* Li₂CeNpF₈ (space group I4̄): r2SCAN+U shifted to the HSE06 gap refractive index at 589 nm (E ⊥ c) 1.53, refractive index along the c axis at 589 nm 1.56
* Ca₂InO₃F (space group P4/nmm): r2SCAN shifted to the HSE06 gap refractive index at 589 nm (E ⊥ c) 1.80, refractive index along the c axis at 589 nm 1.82
* Cs₂BeCrSe₄ (space group Fddd): r2SCAN+rVV10 shifted to the HSE06 gap n (E ∥ a, λ = 589 nm) 1.89, real part of the refractive index for E ∥ b at 589 nm 2.55, refractive index along the c axis at 589 nm 2.28
* C₄H₁₀ClNO (space group P1̄): r2SCAN+rVV10 shifted to the HSE06 gap principal refractive index at 589 nm approximately along b* 1.59, principal index of refraction at λ = 589 nm with vibration direction 48° from c 1.61, n (λ = 589 nm, E at 33° to a) 1.62
* C₁₈H₃₈FeN₁₄Ni (space group P1̄): r2SCAN+rVV10 shifted to the HSE06 gap principal index of refraction at λ = 589 nm with vibration direction 35° from c 1.68, n (λ = 589 nm, E at 40° to a) 1.68, refractive index n at 31° from [010] (λ = 589 nm) 1.69
* K₃Sc₃MoO₈ (space group C2/m): r2SCAN+U shifted to the HSE06 gap n (λ = 589 nm, E nearly ⊥ ab) 1.88, n (λ = 589 nm, E at 8° to a) 2.03, real part of the refractive index for E ∥ b at 589 nm 2.07
* Bi₂TeSe₂ (space group Immm): r2SCAN+rVV10 shifted to the HSE06 gap n (E ∥ a, λ = 589 nm) 6.25, real part of the refractive index for E ∥ b at 589 nm 6.93, refractive index along the c axis at 589 nm 5.31
* Rb₃TiCl₆ (space group C2/c): r2SCAN+U+rVV10 shifted to the HSE06 gap principal index of refraction at λ = 589 nm with vibration direction 31° from c 1.72, real part of the refractive index for E ∥ b at 589 nm 1.72, n (λ = 589 nm, E at 41° to a) 1.73
* Na2Ca3PaS6 (space group C2/m): r2SCAN shifted to the HSE06 gap real part of the refractive index for E ∥ b at 589 nm 2.18, refractive index n for 589 nm light polarised nearly normal to the b–c plane 2.19, principal index of refraction at λ = 589 nm with vibration direction 5° from c 2.23
* RbUTaO₆ (space group Imma): r2SCAN shifted to the HSE06 gap with spin–orbit coupling n (E ∥ a, λ = 589 nm) 2.04, real part of the refractive index for E ∥ b at 589 nm 2.03, refractive index along the c axis at 589 nm 2.02
* TlAg2AlF6 (space group R-3): r2SCAN shifted to the HSE06 gap refractive index at 589 nm (E ⊥ c) 1.73, refractive index along the c axis at 589 nm 1.82
* AgPb₅Br₁₂ (space group C2/m): r2SCAN+rVV10 shifted to the HSE06 gap principal index of refraction at λ = 589 nm with vibration direction 32° from c 2.24, real part of the refractive index for E ∥ b at 589 nm 2.35, n (λ = 589 nm, E at 46° to a) 2.51
* RbLiSr₂Br₆ (space group R3): r2SCAN+rVV10 shifted to the HSE06 gap refractive index at 589 nm (E ⊥ c) 1.73, refractive index along the c axis at 589 nm 1.72
* GdSbTe₃ (space group R3m): r2SCAN+rVV10 shifted to the HSE06 gap refractive index at 589 nm (E ⊥ c) 4.54, refractive index along the c axis at 589 nm 4.52
* CdCoP2O7 (space group P1): r2SCAN+U shifted to the HSE06 gap n (λ = 589 nm, E at 20° to a) 1.72, principal index of refraction at λ = 589 nm with vibration direction 19° from c 1.75, refractive index n at 24° from [010] (λ = 589 nm) 1.75
* K₂TlVSe₄ (space group I4̄2m): r2SCAN+rVV10 shifted to the HSE06 gap refractive index at 589 nm (E ⊥ c) 2.71, refractive index along the c axis at 589 nm 3.58